DFT results

compound & space group & case & method & remark & result \\
\hline
orthorhombic Ge$_{2}$Si & Pmm2, No. 25 & neutral silicon-site vacancy (site 3 of 4), 48-atom host supercell, Si-rich regime & GGA-PBEsol & - & formation energy 2.76 eV \\
orthorhombic Cu$_{5}$Ni$_{2}$Pt & Pbam, No. 55 & silver-for-platinum substitution, 1 of 4 replaced & MS-PBEl & doubtful: it includes the strain energy of another functional's geometry & substitution energy 0.97 eV \\
trigonal Ni$_{8}$Co$_{3}$Fe & P-31m, No. 162 & - & HSE & doubtful: the cell isn't fully relaxed & calculated band gap 0.00 eV \\
FePt2Ni6 & C2/m & (001) surface, 14.4 Å film & GGA-PBEsol & - & density of states within about 0.2 eV of the Fermi level 1.246 states/eV per atom; spin polarisation near the Fermi level -57.25 %; largest spin moment on one atom 2.871 μB \\
trigonal Co$_{6}$USc$_{3}$Ge$_{2}$ & P3m1, No. 156 & - & WC & - & density of states within about 0.4 eV of the Fermi level 1.095 states/eV per atom \\
rhombohedral Sn$_{2}$Ge$_{2}$SeTe$_{3}$ & R3m, No. 160 & bismuth-for-germanium substitution (next to 3 Se and 3 Te), 1 of 8 replaced & GGA-PBEsol & - & substitution energy 0.29 eV \\
monoclinic ZnSc$_{6}$Se$_{5}$(010) slab & C2/m, No. 12 & 5.7 Å thick & PET-OMat-S (machine-learned potential) & - & surface energy 0.85 J/m² \\
rhombohedral GeHfO$_{3}$ & R3m, No. 160 & - & GGA-PBEsol & - & lattice constant a 5.765 Å; lattice constant c 7.271 Å \\
rhombohedral GaIr$_{3}$Y$_{2}$ & R-3m, No. 166 & germanium-for-gallium substitution, 1 of 4 replaced & HSE & - & substitution energy -0.08 eV \\
rhombohedral AgPt$_{3}$Sc$_{4}$ & R-3m, No. 166 & - & HISS & - & density of states within about 0.4 eV of the Fermi level 0.433 states/eV per atom \\
orthorhombic Zr$_{2}$CSi(100) slab & Pmn2$_{1}$, No. 31 & 4.8 Å thick & r²SCAN & - & work function 3.45 eV \\
trigonal Ta$_{3}$HfC$_{2}$ & P-3m1, No. 164 & - & r2SCAN+SOC & - & density of states within about 0.4 eV of the Fermi level 0.468 states/eV per atom \\
trigonal PtMnBaO$_{6}$(11-20) slab & P312, No. 149 & 10.2 Å thick & HSE & - & net magnetic moment 0.11 μB per atom \\
tetragonal MgTe & P4$_{2}$/mnm, No. 136 & neutral copper interstitial, 32-atom host supercell, Mg-rich regime & r²SCAN & - & formation energy 2.52 eV \\
orthorhombic AuZr$_{2}$C(001) slab & Cmcm, No. 63 & 9.3 Å thick & GGA-PBEsol & - & surface energy 1.79 J/m² \\
monoclinic Sn$_{4}$AgAuNi$_{2}$ & C2/m, No. 12 & - & HSE & - & density of states within about 0.4 eV of the Fermi level 0.321 states/eV per atom \\